compound  case  method  result
transition state for the oxidative addition reaction Pt(CH3)2(CO)2 + CH4 → PtH(CH3)3(CO)2 in the gas phase  on the S = 0 spin surface  ωB97X-D3(BJ)  length of the C-H bond being cleaved 1.52 Å; Mayer bond order of the scissile carbon–hydrogen bond 0.46; incipient Pt–C bond distance 2.25 Å; Mayer bond order (MBO) of the Pt–C bond being formed 0.52; incipient Pt–H bond distance 1.64 Å; Mayer bond order (MBO) of the Pt–H bond being formed 0.50
prereactive complex in the gas-phase abstraction reaction of H atoms with Ti(CH3)Cl3 forming Ti(CH2)Cl3 and H2  S = 1/2  ωB97X-D3(BJ)  d(C–H) for the bond broken by the reaction 1.10 Å; C-H Mayer bond order (bond broken by the reaction) 0.91; hydrogen–hydrogen distance for the bond formed by the reaction 3.07 Å; MBO(H–H) for the bond made in the reaction 0.00
transition state of the gas-phase abstraction Sb(N(CH3)2)3 + O → Sb(CH3NCH2)(N(CH3)2)2 + OH  triplet PES  ωB97X-D3(BJ)  length of the C-H bond being cleaved 1.26 Å; Mayer bond order of the scissile carbon–hydrogen bond 0.67; incipient O–H bond distance 1.44 Å; Mayer bond order (MBO) of the O–H bond being formed 0.26
transition state of the gas-phase abstraction Ni(Me-amd)2 + H → Ni(CH3NC(CH2)NCH3)(Me-amd) + H2  doublet path; Me-amd: N,N'-dimethylacetamidinate  ωB97X-D3(BJ)  length of the C-H bond being cleaved 1.34 Å; Mayer bond order of the scissile carbon–hydrogen bond 0.49; interatomic distance of the nascent H-H bond 0.95 Å; Mayer bond order of the nascent H–H bond 0.51
the transition state of the gas-phase oxidative addition MoHCp(CO)2 + CH4 → MoH2(CH3)Cp(CO)2  singlet path  ωB97X-D3(BJ)  length of the C-H bond being cleaved 1.58 Å; Mayer bond order of the scissile carbon–hydrogen bond 0.28; incipient Mo–C bond distance 2.32 Å; Mayer bond order (MBO) of the Mo–C bond being formed 0.76; incipient Mo–H bond distance 1.68 Å; Mayer bond order (MBO) of the Mo–H bond being formed 0.57